Simulation summary

| compound | case | method | remark | result |
|---|---|---|---|---|
| monoclinic O<sub>2</sub>Zr | sulfur at the oxygen position, charge +2, on the O site with 3 Zr at 2.05 to 2.16 Å, atom: O with 1 S at 1.70 Å and 3 Zr at 2.18 to 2.28 Å, 1.7 Å from the defect | DFT (r2SCAN) | - | QTAIM atomic charge of O in the ground state -1.19 e; Δq<sub>Bader</sub>(O) relative to the pristine bulk 0.11 e |
| amorphous InGaZnO<sub>4</sub> generated with a cooling rate of 270 K/ps | O atom (bonded to 3 In and 1 Ga; 3.29 Å from the defect) at an O vacancy (charge 0; the missing O was bonded to 2 In and 1 Ga; nearest metals Ga at 1.1 Å, In at 2.0 Å, In at 3.0 Å, Zn at 3.2 Å and In at 3.6 Å) | DFT (r2SCAN) | not checked against measurements; a learned potential made the glass; includes a lasting rearrangement of the glass; with the core hole its sign may differ | initial-state O 1s binding energy relative to the average for oxygen in the defect-free film 0.10 eV; O 1s BE shift (initial state only, same atom, defective minus pristine) -0.27 eV |
| bond-breaking step that turns adsorbed CH<sub>3</sub>CH<sub>2</sub>CH<sub>2</sub>CH<sub>2</sub> into adsorbed CH<sub>3</sub>CH<sub>2</sub>CH<sub>2</sub>CH plus hydrogen adatom on Al/Sc-terminated Al<sub>3</sub>Sc(111) | - | rev-vdW-DF2 | not checked against measurements | reaction energy with each species adsorbed separately -0.32 eV |
| pair of neutral Ge and Rb atoms in vacuum | most stable electronic state found | scalar-relativistic r²SCAN | - | energy of the highest occupied orbital at an internuclear distance of 0.7 Å -2.84 eV; energy of the highest occupied orbital at an internuclear distance of 0.8 Å -2.76 eV; energy of the highest occupied orbital at an internuclear distance of 0.9 Å -2.81 eV; energy of the highest occupied orbital at an internuclear distance of 1 Å -2.87 eV; energy of the highest occupied orbital at an internuclear distance of 1.1 Å -2.90 eV; energy of the highest occupied orbital at an internuclear distance of 1.2 Å -2.92 eV |
| gaseous Sb(NH2)⁺ | doublet, cation of: amidoantimony | ωB97X-D3(BJ) | - | Hirshfeld charge q(Sb) 0.86 e; net charge on the amido ligand from Hirshfeld population analysis 0.14 e; Hirshfeld ρ<sub>s</sub>(Sb) 0.97; net spin population on the amido moiety in the Hirshfeld scheme 0.03 |
| gas-phase dissociation BMe(NEtMe) → BMe + NEtMe | - | ωB97M-V//ωB97X-D3(BJ) | not checked against measurements | bond dissociation energy (BDE) at 0 K 3.98 eV |
| gas-phase reaction Zr(NEtMe)4 + HF → ZrF(NEtMe)3 + HNEtMe | - | transition-state theory on ωB97M(2)//PBE0-D3(BJ) | not checked against measurements; the reactants first form a complex; the barrier from the reactants' complex may be much higher | log10 of the pseudo-first-order rate coefficient (s⁻¹) at 200 °C under 100 Pa of the co-reactant 6.7; log10 of the pseudo-first-order rate coefficient (s⁻¹) at 300 °C under 100 Pa of the co-reactant 5.9; log10 of the pseudo-first-order rate coefficient (s⁻¹) at 400 °C under 100 Pa of the co-reactant 5.3 |
| gas-phase dissociation Pt(PMe3)⁺ → Pt⁺ + PMe3 | - | ωB97M-V//ωB97X-D3(BJ) | not checked against measurements; unsure, as CCSD(T) disagrees; includes a large, rough spin-orbit shift | ΔE<sub>diss</sub>(0 K) 4.85 eV |
| gas-phase reaction SiBr2Cl2 → SiBr2Cl + Cl | - | CCSD(T)//PBE0-D3(BJ) | not checked against measurements | Δ<sub>r</sub>H(298 K) 441.0 kJ mol⁻¹ |
| gaseous PdO | name: palladium monoxide | ωB97X-D3(BJ) | - | distance between the palladium and oxygen atoms 1.850 Å |
| a-InGaZnO (In:Ga:Zn = 3:1:2) | Zn atom (neighbours O at 1.93, 1.97 and 1.98 Å; nearest metal In at 3.01 Å; 1.7 Å from the defect) at an O vacancy (charge +1; the missing O was bonded to 3 In and 1 Zn; nearest metals Zn at 1.7 Å, In at 2.1 Å, In at 2.4 Å, In at 2.7 Å and In at 3.4 Å) | HSE06 on r²SCAN geometries | a learned potential made the glass; it may ionize in a larger cell; this form is never the stable one in HSE06 | integrated s spin density within the atom's PAW sphere 0.020 electrons; p-projected spin density integrated over the atomic PAW sphere 0.025 electrons; d-orbital spin population in the atom's PAW sphere 0.011 electrons |
| otherwise H-covered Si(110) | band of the P-H stretch of PH2 bonded to Si (2 modes per cell) at the reacting site after the step PH3(g) → PH2* + H* (at two bonded surface atoms (bare Si and bare Si)), 1.3 nm² cell | rev-vdW-DF2 | the product may have lower forms | harmonic band position averaged over modes with intensities as weights 2302 cm⁻¹ |
| amorphous SiO<sub>2</sub> with a methylated surface, used as a model of SiOCH, having 2.8 Si-CH<sub>3</sub> and 1.4 OH per square nanometer | bis(ethylcyclopentadienyl)ruthenium adsorbed on a full inhibitor layer of (diethylamino)trimethylsilane (bound by SiMe3(NEt2) + H* → SiC3H9* + C4H11N; 0.7 per nm²), slab cell with a surface area of 1.45 nm² | optB88-vdW//r²SCAN+rVV10 | not checked against measurements; one patch of a glass that a learned potential made; the slab may have a lower form | molecular adsorption energy (negative if bound) -1.08 eV |
| amorphous HfO2 with 6.7 OH per nm² | reaction HfCl4 → HfCl3* + Cl* at a full inhibitor layer of trimethoxy(propyl)silane (bound by Si(nPr)(OMe)3 + H* → SiC5H13O2* + CH4O; 2.5 per nm²), less one molecule per cell,, 1.19 nm² cell | rev-vdW-DF2//r²SCAN+rVV10 | not checked against measurements; from a constrained structure, not a true saddle; one patch of a glass that a learned potential made | transition-state energy relative to the separated reactants -0.78 eV; surface reaction barrier starting from the adsorbed state 0.69 eV; transition-state energy difference between the inhibited and uninhibited surfaces (inhibited − uninhibited, each at its best site) 0.98 eV |
| a-InGaZnO (In:Ga:Zn = 1:1:4) | Ga atom (with a share of the trapped electrons; neighbours O at 2.01, 2.03 and 2.05 Å; nearest metal Zn at 2.62 Å; 1.45 Å from the defect) at an O vacancy (charge 0; the missing O was bonded to 1 In, 1 Ga and 1 Zn; nearest metals Ga at 1.4 Å, Zn at 1.5 Å, In at 2.8 Å, Ga at 3.3 Å and Zn at 3.5 Å) | DFT (r2SCAN) | such values missed their lab check; a learned potential made the glass | ⁷¹Ga quadrupole coupling constant (C_Q) -20.4 MHz; quadrupole asymmetry parameter η 0.38 |
| a-Ga<sub>2</sub>O<sub>3</sub> | Ga atom (neighbours O at 1.83, 1.91, 1.91, 1.92 and 2.15 Å; nearest metal Ga at 2.96 Å; 4.05 Å from the defect) at an O vacancy (charge +1; the missing O was bonded to 3 Ga; nearest metals Ga at 1.7 Å, Ga at 2.0 Å, Ga at 2.3 Å, Ga at 3.1 Å and Ga at 3.2 Å) | LAK on r²SCAN geometries | a learned potential made the glass; this form is never the stable one in HSE06 | integrated s spin density within the atom's PAW sphere 0.002 electrons; p-projected spin density integrated over the atomic PAW sphere 0.002 electrons; d-orbital spin population in the atom's PAW sphere 0.001 electrons |
| Al(EtCp)(CH3)2 adsorbed on Al/Ir-terminated IrAl(110) | - | rev-vdW-DF2 | this method missed its lab check on binding energies | adsorption Gibbs free energy ΔG<sub>ads</sub>(T, p) at T = 200 °C and p = 10 Pa, harmonic approximation -1.45 eV; adsorption Gibbs free energy ΔG<sub>ads</sub>(T, p) at T = 300 °C and p = 10 Pa, harmonic approximation -1.10 eV; adsorption Gibbs free energy ΔG<sub>ads</sub>(T, p) at T = 400 °C and p = 10 Pa, harmonic approximation -0.74 eV |
| vacant O site in amorphous In–Zn oxide (In:Zn = 2:1) | 168-atom model no. 1, E<sub>F</sub> = E<sub>CBM</sub>, chemical potential from ½O<sub>2</sub> | hybrid DFT (HSE06) | a learned potential made the glass; not checked against measurements | E<sub>f</sub> + E<sub>m</sub> (lowest formation energy, long-range migration barrier), q = +2 2.19 eV |
| zinc-blende TeZn | ruthenium interstitial defect | r²SCAN+rVV10 with HSE06 band edges | a lower state may be missing; such peaks were too low in GaN | luminescence peak if a centre of charge +1 captures an electron radiatively 1.26 eV |
| N-decorated interface (7.8 N/nm²) between two B20 CoSi(001) crystals | written bottom/top, parallel close-packed rows | PBEsol + Landauer transport | the same calculation in r2SCAN missed its lab check on sharp joins of pure metals; an idealized interface; sensitive to the cell, as the crystal has few channels; may not be converged; its magnetic state is unsure; a lower structure may exist | areal resistance 36.9 fΩ m²; mean probability of electron backscattering at the interface 73.5 %; ballistic Landauer conductance per unit area 0.01989 ×10¹⁵ S/m² |
| H-transfer step from adsorbed CH<sub>3</sub>N(CH)CH<sub>2</sub> to the Mo(110) surface, CH<sub>3</sub>N(CH)CH<sub>2</sub>* → CH<sub>3</sub>N(CH)CH* + H* | - | rev-vdW-DF2 | not checked against measurements | reaction energy with each species adsorbed separately -0.37 eV |
| amorphous oxide of In and Zn in the atomic ratio 1:3 | O atom (bonded to 1 In and 3 Zn; 2.50 Å from the defect) at interstitial H (charge -1; as H on metal; nearest metals Zn at 1.6 Å, Zn at 1.7 Å, Zn at 2.6 Å, Zn at 2.6 Å and Zn at 2.8 Å) | DFT (r2SCAN) | such values missed their lab check; a learned potential made the glass; usually not the lowest form at this charge; includes a lasting rearrangement of the glass | nuclear quadrupole coupling constant C_Q of ¹⁷O -2.67 MHz; quadrupole asymmetry parameter η 0.43 |
| amorphous oxide of Ga and Zn in the atomic ratio 1:1 | Zn atom (neighbours O at 1.93, 1.97 and 1.99 Å; H at 1.80 Å; nearest metal Zn at 2.98 Å; 1.8 Å from the defect) at an O vacancy holding two H (charge +1; as two H on metals; the missing O was bonded to 2 Ga and 1 Zn; nearest metals Ga at 2.0 Å, Zn at 2.0 Å, Ga at 2.4 Å, Zn at 3.1 Å and Ga at 3.2 Å) | LAK on r²SCAN geometries | a learned potential made the glass; the structure isn't a minimum in HSE06; this form is never the stable one in HSE06 | integrated s spin density within the atom's PAW sphere 0.027 electrons; p-projected spin density integrated over the atomic PAW sphere 0.034 electrons; d-orbital spin population in the atom's PAW sphere 0.021 electrons |
| pristine Ru(0001) | reaction Ru(EtCp)2 → C14H17Ru* + H* (by C-H scission; Ru(EtCp)2 = bis(ethylcyclopentadienyl)ruthenium) at a full inhibitor layer of isopropanol (bound by iPrOH → C3H7O* + ½ H2; 3.8 per nm²), 1.57 nm² supercell, gas pressure 10 Pa | transition-state theory on r²SCAN+rVV10 | not checked against measurements; an unconfirmed saddle; assumes that the H is carried off; the inhibitors move aside, over an unknown barrier; with estimated vibrations | log10 of the site-normalised net rate (s⁻¹) at 150 °C, parallel reactions not considered -1.4; log10 of the site-normalised net rate (s⁻¹) at 250 °C, parallel reactions not considered -1.5; log10 of the site-normalised net rate (s⁻¹) at 350 °C, parallel reactions not considered -1.5 |